First-principles data

rev-vdW-DF2 predicts that a neutral Rh monovacancy in ordered Rh₂ZnSn₀.₅Si₀.₅ (P4/mmm, No. 123) (32-site supercell) has a density of states within about 0.4 eV of the Fermi level of 0.341 states/eV per atom. r2SCAN gives Ge at the Sb position (site 3 of 3) in ordered Ga₀.₈Al₀.₂Sb (F222, No. 22) (1 in every 15 substituted) a density of states within about 0.4 eV of the Fermi level of 0.372 states/eV per atom. HSE06 gives Ti substituting for V (next to 8 Pd and 4 V) in V3Pd5 (Cmmm) (1 in 12) a density of states within about 0.4 eV of the Fermi level of 0.731 states/eV per atom. mBEEF predicts that a neutral Te vacancy (site 4 of 6) in In6GaTe6Se (Cm) (42-atom cell) has a density of states within about 0.4 eV of the Fermi level of 0.348 states/eV per atom.